Computed values

1. Ag3CuIn (100) surface (space group Pnma), t_film = 13.9 Å: PBEsol (remark: doubtful) DOS near EF (about ±0.2 eV) 0.329 states/eV per atom
2. MgIn4Ga4 (001) surface (space group I4/mmm), t_film = 4.7 Å: PBEsol (remark: doubtful) DOS near EF (about ±0.2 eV) 0.319 states/eV per atom
3. La2PdZnAs2O2 (space group P-4m2), neutral Pd-on-As antisite (Pd_As), 32-site supercell: r2SCAN average outward displacement of the defect's nearest neighbors -0.024 Å, displacement d_max of the most displaced host atom 0.179 Å
4. Ag2Al (100) surface (space group C2/m), t_film = 14.8 Å: r2SCAN mean nearest-neighbour (NN) spacing 2.727 Å, film thickness t from the outermost nuclear positions 13.79 Å, separation of the closest pair of atoms 2.647 Å
5. Ga5NP3As (space group R3m), (11-20) surface, 5.6 Å film: HSE06 computed min. direct gap 1.228 eV
6. Ni6Cu7Al (space group Amm2): EAM (force field) shear modulus (VRH average) 44.86 GPa, E_Hill 117.8 GPa, Poisson's ratio (Hill) 0.312
7. Ga3P2As (space group Cc), neutral As-on-P antisite (As_P) (site 1 of 2), 36-site supercell: WC computed widest DOS gap near the Fermi level EF 1.275 eV, computed gap between the highest occupied and lowest unoccupied levels 1.275 eV
8. TaWMo2Se8 (space group Cm): optB88-vdW DOS near EF (about ±0.4 eV) 0.325 states/eV per atom
9. Mn2SnS4 (space group Cmmm): mBEEF maximum local spin moment 4.393 Bohr magnetons
10. double perovskite La2FeCoO6 (space group R-3): r2SCAN+rVV10 (remark: doubtful: it includes the strain energy of another functional's geometry) E_form -2.77 eV atom⁻¹
11. B4As3P (space group P-43m): HSE06 mass per unit volume 4.763 g/cm³, mean nearest-neighbour (NN) spacing 2.012 Å, lattice parameter a 4.706 Å, average distance d_avg from P to the 4 nearest atoms 1.985 Å, average distance d_avg from As to the 4 nearest atoms 2.056 Å
12. CsZnCd3PAs2 (space group Fmmm): r2SCAN average distance d_avg from Cd to the 4 nearest atoms 2.731 Å
13. Rh3CuGa4 (space group C2/m), Co on the Rh site (Co_Rh) (12-fold site), 1 out of 12: r2SCAN DOS near EF (about ±0.4 eV) 0.311 states/eV per atom
14. LaPtPdIn (10-10) surface (space group P6_3mc), t_film = 8.0 Å: optB86b-vdW (remark: doubtful: it includes the strain energy of another functional's geometry) γ_surf 1.52 J m⁻²
15. Ta3Ru4Al (space group R-3m), Mn on the Ta site (Mn_Ta) (8-fold site), 1 out of 12: r2SCAN+rVV10 DOS near EF (about ±0.4 eV) 0.602 states/eV per atom, maximum local spin moment 4.051 Bohr magnetons
16. Pd8Ag (space group I4/mmm): PET-OMAD-S (machine-learned potential) shear modulus (VRH average) 39.16 GPa, E_Hill 109.8 GPa, single-crystal elastic constant C11 258.4 GPa, single-crystal elastic constant C12 126.7 GPa, single-crystal elastic constant C13 174.6 GPa, single-crystal elastic constant C33 209.4 GPa